When the neutral platinum vacancy (V_Pt) (8-fold site) in BaPt4Al6 (space group No. 187) (33-atom cell) is calculated with hybrid DFT (HSE06), the density of electronic states g(E) within roughly 0.4 eV on either side of the Fermi level is 0.306 states/eV per atom.
We ran optPBE-vdW on RuIrPd (space group No. 156) and found that its density of electronic states g(E) within roughly 0.4 eV on either side of the Fermi level is 1.079 states/eV per atom.
We ran OFR2 on HgGeSe (space group P3m1) and found that its density of electronic states g(E) within roughly 0.2 eV on either side of the Fermi level is 0.223 states/eV per atom and its average band velocity magnitude at EF is 7.315 10⁵ m/s.
When the neutral tin vacancy (V_Sn) (next to 4 Si) in Sn2GeSi9 (space group No. 1) (24-atom cell, from the pure elements) is calculated with r²SCAN-L (remark: doubtful: it includes the strain energy of another functional's geometry), the formation energy E_f is 3.01 eV.
When a cadmium-for-gallium substitution (Cd_Ga) (site 2 of 2) in monoclinic Ga2S3 (1 in 12) is calculated with DFT (r2SCAN) (remark: doubtful), the total spin moment ms of the cell is 0.333 μB and the maximum spin magnetic moment on a single atom is 0.084 μB.
When the (0001) surface of Pd3In (space group P63/mmc) (20.4 Å film) is calculated with MS-PBEl (remark: doubtful: it includes the strain energy of another functional's geometry), the surface formation energy is 1.24 J m-2.
When Sc2Zr2Fe2SiGe3 (space group Cm) is calculated with hybrid DFT (HSE06), the ΔHf is -0.54 eV per atom.
We ran r²SCAN+rVV10 on Hf substituting for Ta in TaMnRh6 (space group P4/mmm) (1 in 4) and found that its ΔE_sub is -0.37 eV.
We ran DFT (PBEsol) on BeCd2SeTe2 (space group No. 44) and found that its calculated E_gap is 0.85 eV.
When the (100) facet of Zr2Rh2Au (space group No. 127) (3.7 Å film) is calculated with rev-vdW-DF2, the work function Φ is 4.28 eV.
When the (001) facet of Rh2B (space group No. 58) (6.3 Å film) is calculated with DFT (r2SCAN), the surface formation energy is 2.67 J m-2.
When a (10-10) film of Hf6Sb2As (about 13 Å thick (on the ordered crystal's own axes), with Ti for the outermost Hf) is calculated with hybrid DFT (HSE06) (remark: doubtful), the work function Φ is 3.86 eV.
When a tungsten-for-silicon substitution (W_Si) (site 4 of 5) in 15R-SiC (1 in 35) is calculated with optB86b-vdW, the total spin moment ms of the cell is 2.002 μB and the maximum spin magnetic moment on a single atom is 1.325 μB.
We ran hybrid DFT (HSE06) on a magnesium-for-silver substitution (Mg_Ag) in TiAg2Al9 (space group No. 123) (1 in 8) and found that its ΔE_sub is -0.35 eV.
When the (001) surface of Mg2Ni4C (space group I41/amd) (5.6 Å film) is calculated with BEEF-vdW, the work function Φ is 4.24 eV.
We ran HISS+SOC on the (100) surface of SrAg4 (space group I4/mmm) (6.4 Å film) (remark: doubtful) and found that its density of electronic states g(E) within roughly 0.2 eV on either side of the Fermi level is 0.310 states/eV per atom.